Calculated properties

compound  case  theory  remark  result
amorphous HfO2 with a surface fluorine density of 6.7 nm⁻²  C atom (bonded to 3 H and C; 0.5 Å above the adsorbate-free surface's top heavy atom) of intact adsorbed AlEt3, surface concentration Γ = 0.84 nm⁻²  r²SCAN ΔSCF on r²SCAN+rVV10 geometries  not checked against measurements; one small patch, and a learned potential made the glass; the surface is metastable, as it has a lower form  C 1s XPS chemical shift vs. C bonded to 3 H and one C in gaseous triethylaluminium -0.96 eV; initial-state contribution to the C 1s core-level shift relative to C bonded to 3 H and C in gaseous AlEt3 0.04 eV; final-state (screening) contribution to the C 1s binding-energy shift relative to C bonded to 3 H and C in gaseous AlEt3 -1.00 eV
am-SiO2 with a surface OH concentration of 4.1 per nm²  C atom (in C4H12N2Zr; bonded to 3 H and N; one of 4 alike) of the adsorbed product of the step O-H* + O-Zr(NMe2)3* → (O)2Zr(NMe2)2* + HNMe2 (earlier: Zr(NMe2)4 binds at O-H and loses NMe2 as HNMe2), surface concentration Γ = 0.69 nm⁻²  r²SCAN ΔSCF on r²SCAN+rVV10 geometries  not checked against measurements; one small patch, and a learned potential made the glass; the surface is metastable, as it has a lower form; the product may have lower forms  ΔE_B(C 1s) referenced to the mean of 8 C atoms bonded to 3 H and N in gas-phase TDMAZ 0.28 eV; initial-state part of the C 1s shift (relative to C bonded to 3 H and N in gaseous Zr(NMe2)4, a mean over 8 such atoms) 0.69 eV; final-state (screening) part of the C 1s shift relative to C bonded to 3 H and N in gaseous Zr(NMe2)4, a mean over 8 such atoms -0.41 eV
hydroxylated α-Al2O3(0001) (15.3 bridging OH/nm²)  C atom (in a molecule with no bond to the surface; bonded to 2 H and 2 C; one of 2 alike) of intact adsorbed BuPO3H2, surface concentration Γ = 0.73 nm⁻²  HSE06 ΔSCF on r²SCAN+rVV10 geometries  not checked against measurements  core-level C 1s binding-energy shift (relative to C bonded to 2 H and 2 C in gaseous BuPO3H2, a mean over 2 such atoms) -0.96 eV